DFT results

gallium scandium aluminum oxide Ga₂ScAlO₆ in No. 1, +1.5% biaxial (100) strain at constant perpendicular cell length by GGA-PBEsol → strain energy per atom 5.243 meV atom⁻¹, avg. in-plane stress (+ = tension) 5.047 GPa
19H-CSi, biaxially strained by +1% in the (10-10) plane by PET-OMat-S+D3(BJ) (machine-learned potential) → strain energy per atom 3.451 meV atom⁻¹, avg. in-plane stress (+ = tension) 5.322 GPa
indium oxide In₂O₃ in No. 152, biaxially strained by +1% in the (11-20) plane by GGA-PBEsol → strain energy per atom 1.653 meV atom⁻¹, avg. in-plane stress (+ = tension) 2.372 GPa
titanium niobium silicide TiNbSi₄ in No. 22, +1.5% [001] uniaxial strain, lateral dimensions fixed by GGA-PBEsol (remark: doubtful) → strain energy per atom 4.230 meV atom⁻¹
ordered In₀.₂₅Ga₀.₇₅Te in No. 156, biaxially strained by -2% in the (0001) plane by LDA → strain energy per atom 6.758 meV atom⁻¹, avg. in-plane stress (+ = tension) -1.863 GPa
Cd2InVO6 in C2/m, +2% uniaxial strain along [001], other dimensions held by MACE-MPA-0 (machine-learned potential) → strain energy per atom 4.364 meV atom⁻¹, axial stress under uniaxial loading (tensile positive) 5.670 GPa
ordered AlP₀.₆As₀.₄ in No. 160, under uniaxial strain of +2% in the [0001] direction by MACE-MPA-0 (machine-learned potential) → strain energy per atom 3.758 meV atom⁻¹, axial stress under uniaxial loading (tensile positive) 2.781 GPa
barium titanium oxide Ba₃TiO₅ in No. 140, biaxially strained by -0.5% in the (110) plane by GGA-PBE → strain energy per atom 0.422 meV atom⁻¹, avg. in-plane stress (+ = tension) -0.620 GPa
InGaAl2N4 in Cm, +0.8% biaxial strain in the (001) plane by PET-OMAD-S+D3(BJ) (machine-learned potential) → strain energy per atom 1.445 meV atom⁻¹, avg. in-plane stress (+ = tension) 2.468 GPa
Fe-Ni compound Fe₄Ni in No. 69, biaxially strained by -2% in the (001) plane by MACE-MPA-0 (machine-learned potential) → strain energy per atom 10.41 meV atom⁻¹, avg. in-plane stress (+ = tension) -7.316 GPa
ordered Ga₀.₅Al₀.₅N in No. 156, biaxially strained by -0.5% in the (0001) plane by revTPSS (remark: doubtful: it includes the strain energy of another functional's geometry) → strain energy per atom 1.864 meV atom⁻¹
ordered W₀.₅Mo₀.₅O₃ in No. 4, under uniaxial strain of +1.5% in the [010] direction by GGA-PBE (remark: doubtful) → strain energy per atom 0.612 meV atom⁻¹, axial stress under uniaxial loading (tensile positive) 1.216 GPa
Al4PAs3 in Pmm2, +2% biaxial strain in the (001) plane by CHGNet 0.3.0 (machine-learned potential) → strain energy per atom 1.859 meV atom⁻¹, avg. in-plane stress (+ = tension) 0.654 GPa
Cd₂IP in No. 160, -1.5% biaxial (0001) strain at constant perpendicular cell length by PBE+D3(BJ) → strain energy per atom 5.306 meV atom⁻¹, avg. in-plane stress (+ = tension) -1.668 GPa
Li-Sn compound Li₉Sn₄ in No. 194, biaxially strained by +1.6% in the (0001) plane by PET-MAD-S 1.6 (machine-learned potential) → strain energy per atom 2.388 meV atom⁻¹, avg. in-plane stress (+ = tension) 1.226 GPa
GeS2 in I-42d, +3% uniaxial strain along [110], other dimensions held by GGA-PBE → strain energy per atom 1.625 meV atom⁻¹, axial stress under uniaxial loading (tensile positive) 0.805 GPa
manganese zinc sulfide MnZnS₂ in No. 8, biaxially strained by -2% in the (010) plane by PET-OMat-S (machine-learned potential) → strain energy per atom 5.590 meV atom⁻¹, avg. in-plane stress (+ = tension) -2.133 GPa
hafnium vanadium nitride HfVN₂ in No. 123, under uniaxial strain of -2.4% in the [100] direction by GGA-PBE (remark: not the ground state; doubtful) → strain energy per atom 7.607 meV atom⁻¹
AlGaNP in No. 156, biaxially strained by -2% in the (10-10) plane by LDA → strain energy per atom 8.281 meV atom⁻¹, avg. in-plane stress (+ = tension) -4.539 GPa
ordered AlP₀.₅As₀.₅ in No. 31, biaxially strained by -0.8% in the (001) plane by GFN1-xTB (tight binding) → strain energy per atom 1.301 meV atom⁻¹, avg. in-plane stress (+ = tension) -1.231 GPa
magnesium aluminum hydride MgAl₂H₈, isolated sheet, under an in-plane biaxial strain of +1.5% by r²SCAN → strain energy per atom 0.652 meV atom⁻¹, mean in-plane stress (σxx + σyy)/2 (negative in compression) 0.461 N/m
CdCu₂Se₄Si in No. 82, biaxially strained by +2.4% in the (001) plane by PET-OMAD-S (machine-learned potential) → strain energy per atom 4.961 meV atom⁻¹, avg. in-plane stress (+ = tension) 1.461 GPa
Ni3Fe in Pmmn, +4.5% shear strain between [100] and [001] by EAM (force field) → strain energy per atom 5.141 meV atom⁻¹, σ_shear 3.486 GPa
KInP2S7 in C2, -1.5% biaxial strain in the (001) plane by GGA-PBEsol → strain energy per atom 2.158 meV atom⁻¹, avg. in-plane stress (+ = tension) -0.912 GPa
rock-salt NZr, +3% biaxial (001) strain at constant perpendicular cell length by PET-MAD-S 1.6 (machine-learned potential) → strain energy per atom 34.86 meV atom⁻¹, avg. in-plane stress (+ = tension) 14.52 GPa
thallium tin chloride Tl₂SnCl₆ in No. 225, biaxially strained by +1.6% in the (110) plane by r²SCAN → strain energy per atom 1.502 meV atom⁻¹, avg. in-plane stress (+ = tension) 0.517 GPa
MnFe2Pd4Pt5 in Pmm2, +2% uniaxial strain along [010], other dimensions held by CHGNet 0.3.0 (machine-learned potential) → strain energy per atom 3.056 meV atom⁻¹, axial stress under uniaxial loading (tensile positive) 3.228 GPa
ordered Nb₀.₅Ta₀.₅W in No. 10, biaxially strained by -1.6% in the (001) plane by r²SCAN (remark: doubtful) → strain energy per atom 7.241 meV atom⁻¹
orthorhombic perovskite BaO₃Ti, biaxially strained by +1% in the (001) plane by LDA → strain energy per atom 2.647 meV atom⁻¹, avg. in-plane stress (+ = tension) 3.625 GPa
scandium tantalum oxide ScTaO₄ in No. 65, biaxially strained by -2.4% in the (001) plane by MACE-MPA-0 (machine-learned potential) → strain energy per atom 15.92 meV atom⁻¹, avg. in-plane stress (+ = tension) -9.008 GPa
In2GaN3 in Cm, -2.4% uniaxial strain along [001] by PET-MAD-S 1.6+D3(BJ) (machine-learned potential) → strain energy per atom 4.196 meV atom⁻¹, axial stress under uniaxial loading (tensile positive) -3.938 GPa
trigonal Te in No. 152, +1.5% biaxial (11-20) strain at constant perpendicular cell length by LDA → strain energy per atom 4.658 meV atom⁻¹, avg. in-plane stress (+ = tension) 1.476 GPa